- ZrTe5 (Cmcm, no. 63), +1% uniaxial strain along [100]: PBE+D3(BJ) strain energy per atom 0.760 meV atom⁻¹, uniaxial stress (tension positive) 0.760 GPa
- orthorhombic PtSi, +1% uniaxial strain along [100]: MACE-MPA-0 (machine-learned potential) strain energy per atom 0.871 meV atom⁻¹, uniaxial stress (tension positive) 1.803 GPa
- Pb2SbNbO6 (Amm2), -1.2% biaxial strain in the (001) plane: PW91 strain energy per atom 2.409 meV atom⁻¹, average in-plane stress (σxx + σyy)/2 (tensile > 0) -1.832 GPa
- wurtzite AlN (P63mc), -1.5% uniaxial strain along [11-20]: DFT-PBEsol strain energy per atom 2.444 meV atom⁻¹, uniaxial stress (tension positive) -4.947 GPa
- TaCe3O6Cl3 (P63/m, no. 176), +2.4% biaxial strain in the (0001) plane, other dimensions held: PET-OMat-S (machine-learned potential) strain energy per atom 7.274 meV atom⁻¹, average in-plane stress (σxx + σyy)/2 (tensile > 0) 2.467 GPa
- Co2P (Pnma, no. 62), +2.4% biaxial strain in the (100) plane: DFT (LDA) strain energy per atom 11.77 meV atom⁻¹, average in-plane stress (σxx + σyy)/2 (tensile > 0) 7.411 GPa
- GeS (R3m, no. 160), +2% uniaxial strain along [0001], other dimensions held: MACE-MPA-0 (machine-learned potential) strain energy per atom 1.091 meV atom⁻¹, uniaxial stress (tension positive) 0.841 GPa
- Al2NP (P3m1, no. 156), +1% biaxial strain in the (0001) plane: DFT-r2SCAN strain energy per atom 2.225 meV atom⁻¹, average in-plane stress (σxx + σyy)/2 (tensile > 0) 2.441 GPa